Computed values

According to r²SCAN+rVV10, the reaction O-AlEt2* + O3 → O-AlEt(OOOEt)* (oxidant's insertion; following O-H* + AlEt3 → O-AlEt2* + C2H6; the grafted Al is bonded to one O and one OH of the surface) on α-cristobalite SiO2(101) with 4.9 single silanols per nm² (1.63 nm² cell) (remark: not checked against measurements; a barrierless path may exist; a lower path may exist; a spin crossing wasn't calculated; an electron probably moves on adsorption; its electronic state is in doubt; one determinant describes ozone poorly; the surface has already gained unpaired spins) has a transition-state energy relative to the adsorbed state of 0.22 eV.
At the rev-vdW-DF2//r²SCAN+rVV10 level, the ligand transfer F* + HBr → Br* + HF, which hands Br to a top Ga atom (originally bonded to 5 F) on GaF3(01-12), fivefold site (2.01 nm² cell) (remark: r2SCAN+rVV10 missed its lab check on barriers; a higher saddle may lie on the way; a lower path may exist; the saddle covers only a later part of the step) shows a barrier height measured from the initial state of the reaction path of 0.71 eV, a transition-state energy vs. reactants at infinite separation of -0.29 eV and an effective barrier including desorption, defined as the largest rise from any state to a later state of 1.19 eV.
At the r²SCAN on r²SCAN+rVV10 geometries level, the reaction Si-O + NH3 → Si-NH2 + H-O of one molecule with one Si-O bond in Y2Si2O7 with an amorphous structure (at one 1.61 Å bond picked for a low transition state, with the attacked Si bonded to 4 O, and the leaving O to 1 Si and 2 Y at angles of 120° and 130° to the bond) (remark: barely checked against measurements; a learned potential made the glass; other bonds change too; probably about 0.2 eV too low, to judge by coupled cluster on molecules; the search is unsure in glasses with a metal; includes the molecule's move from another atom, where it may react more easily; the attacked bond doesn't fully break; a higher saddle may lie on the way) shows a barrier height from the molecule's lowest-energy configuration adjacent to the bond of 1.48 eV.
At the RPBE//r²SCAN+rVV10 level, the etch step SOCl2(g) → 2 Cl (each on 1 In) + SO (on 1 In and 1 P) (SOCl2 breaking its S-Cl bond) on adsorbate-free InP(110) (1.47 nm² cell) (remark: not checked against measurements; a lower path may exist) shows a ΔE‡ relative to the adsorbed state of 0.08 eV, a transition-state energy vs. reactants at infinite separation of 0.31 eV, an energy barrier for the back reaction of 1.58 eV and an overall barrier height, max(E_j − E_i) for state j after state i of 0.31 eV.
According to rev-vdW-DF2//r²SCAN+rVV10, the etch step *Ga + *NH2 + HF(g) → *Ga-F + NH3(g) (HF turning NH2 into NH3; once the site has reacted with 1 HF) on (NH2 + H)/GaN(10-10) (1 NH2 per top Ga site, 1 H per top N site) (0.99 nm² cell) (remark: not checked against measurements; a barrierless path may exist; a higher saddle may lie on the way; a lower path may exist; the saddle covers only a later part of the step; the saddle may be that of another motion) has a forward barrier from the starting geometry of the path of 1.25 eV, a relative TS energy (separated reactants = 0) of 0.55 eV and an overall reaction barrier, taken as the greatest climb from any state to a later one on the energy profile including desorption of 1.25 eV.
At the rev-vdW-DF2//r²SCAN+rVV10 level, the etch step *Pd + *Cl → PdCl(g) (the Pd is an adatom, and takes Cl from the terrace) on Pd(111) with 1.0×10¹⁴ Cl/cm² on its terrace (1.05 nm² cell) (remark: not checked against measurements; its electronic state is in doubt; the saddle may be that of another motion) shows a reaction barrier of 0.08 eV and an energy barrier of the back reaction from the adsorbed products of 0.06 eV.
According to HSE06-D3(BJ)//r²SCAN+rVV10, the etch step (*As)(*AsCl)(*Cl)2InCl → the surface without it + InCl3(g) (InCl3 leaving; once the site has reacted with 3 Cl2) on adsorbate-free InAs(110) (1.57 nm² cell) (remark: not checked against measurements; the products lie above the transition state; the saddle covers only part of the step) has a reaction barrier of 0.69 eV and an effective barrier including desorption, defined as the largest rise from any state to a later state of 1.85 eV.
At the RPBE//r²SCAN+rVV10 level, the etch step (*N)2(*NH)SiH + HF(g) + NH3(g) → (*N)2(*NH)SiF + H2(g) + NH3(g) (HF replacing H, with NH3 as the proton's relay) on Si-H/NH-terminated β-Si3N4(0001) at 6.0 and 6.0 nm⁻² respectively (1.50 nm² cell) (remark: r2SCAN+rVV10 missed its lab check on barriers; a higher saddle may lie on the way; the saddle covers only part of the step) shows an intrinsic activation barrier (referenced to the adsorbed reactants) of 1.62 eV, a relative TS energy (separated reactants = 0) of 1.07 eV and an energy barrier for the back reaction from the adsorbed product complex of 2.33 eV.
At the PBE0-D3(BJ) on r²SCAN+rVV10 geometries level, the reaction Si-O + H2O → Si-OH + H-O of one molecule with one Si-O bond in amorphous TiSi2O6 (at one 1.61 Å bond picked as typical, with the attacked Si bonded to 4 O, and the leaving O to 2 Si at an angle of 155° to the bond) (remark: barely checked against measurements; a learned potential made the glass; other bonds change too; probably about 0.2 eV too low, to judge by coupled cluster on molecules; the search is unsure in glasses with a metal; includes the molecule's move from another atom, where it may react more easily) shows a barrier height from the molecule's lowest-energy configuration adjacent to the bond of 1.74 eV.
At the rev-vdW-DF2//r²SCAN+rVV10 level, the reaction Et* + H* → C2H6 (ligand's removal by adsorbed hydrogen; following C2H6 → Et* + H*) on bare Cu(111) surface (0.88 nm² cell) (remark: not checked against measurements) shows an energy barrier of 0.53 eV and a reverse barrier height with respect to the products in their adsorbed state of 1.47 eV.
At the PBE0-D3(BJ) on r²SCAN+rVV10 geometries level, the reaction Si-O + H2 → Si-H + H-O of one molecule with one Si-O bond in MgSiO3 with an amorphous structure (at the bond with the lowest transition state found) (remark: barely checked against measurements; a learned potential made the glass; probably about 0.2 eV too low, to judge by coupled cluster on molecules; the search is unsure in glasses with a metal) shows a barrier height from the molecule's lowest-energy configuration adjacent to the bond of 1.44 eV.
According to RPBE//r²SCAN+rVV10, the etch step (*Ge)2SiCl2 + Cl(g) → (*Ge)SiCl3 + *Ge• (Cl• breaking the Si-Ge back bond, from the Si side; once the site has reacted with 1 Cl2) on Si0.5Ge0.5(100)-(2×1), with one Cl on each dimer atom (at a site where one Si atom starts bonded to Cl at 2.03, Cl at 2.09, Ge at 2.37, Ge at 2.43 Å, 1.22 nm² cell) (remark: r2SCAN+rVV10 missed its lab check on barriers; a higher saddle may lie on the way; includes the strain of a crowded layer; one random arrangement of the alloy; semilocal DFT tends to lower or remove radicals' barriers; the path was followed in a higher electronic state; the saddle covers only a later part of the step; the saddle may be that of another motion) has a ΔE‡ relative to the adsorbed state of 0.16 eV.
According to rev-vdW-DF2//r²SCAN+rVV10, the reaction SiHCl3(g) → SiCl3* + H* (dissociative adsorption; SiCl3 goes to the Sn atom and H to the Ge atom) at the two atoms of one dimer (bare Ge and bare Sn) on otherwise H-passivated Ge(001)-2×1 surface (2.56 nm² cell) (remark: r2SCAN+rVV10 missed its lab check on barriers) has a transition-state energy relative to the adsorbed state of 0.85 eV, a saddle-point energy relative to the separated reactants of 0.45 eV, an activation energy for the back reaction of 1.61 eV and an overall kinetic barrier (largest cumulative energy climb between any state and a later one) of 0.85 eV.
At the HSE06-D3(BJ)//r²SCAN+rVV10 level, the etch step (*Si)2(*SiH)Si• + Cl2(g) → (*Si)2(*SiH)SiCl + Cl(g) (the dangling bond taking Cl from Cl2) on H-terminated Si(100)-(2×1) (one H per dimer atom) (1.18 nm² cell) (remark: this method missed its lab check on barriers; its electronic state is in doubt; semilocal DFT tends to lower or remove radicals' barriers) shows an intrinsic activation barrier (referenced to the adsorbed reactants) of 0.23 eV.
According to rev-vdW-DF2//r²SCAN+rVV10, the ligand transfer F* + Si(CH3)3(NMe2) → NMe2* + SiF(CH3)3, which hands NMe2 to a top Hf atom (originally bonded to 5 F and 3 O) on fluorinated monoclinic HfO2(-111), with 18.3 F per nm² (1.31 nm² cell) (remark: r2SCAN+rVV10 missed its lab check on barriers; a lower path may exist; the starting site has a lower form; the surface is metastable, as it has a lower form) has a ΔE‡ relative to the adsorbed state of 1.10 eV, a transition-state energy vs. reactants at infinite separation of 0.62 eV, an energy barrier of the back reaction from the adsorbed products of 0.92 eV and an effective barrier including desorption, defined as the largest rise from any state to a later state of 1.10 eV.
At the ωB97M-V//r²SCAN+rVV10 level, the etch step *TiCl2 + HCl(g) → *TiCl2-Cl + H (on 1 O) (HCl splitting its H-Cl bond; once the site has reacted with 2 HCl) on bare anatase TiO2(001) (1.28 nm² cell) (remark: not checked against measurements; the reference surface relaxed to a lower form; the surface is metastable, as it has a lower form) shows a ΔE‡ relative to the adsorbed state of 0.18 eV, a transition-state energy vs. reactants at infinite separation of -0.10 eV, an energy barrier for the back reaction of 0.68 eV and an overall barrier height, max(E_j − E_i) for state j after state i of 0.18 eV.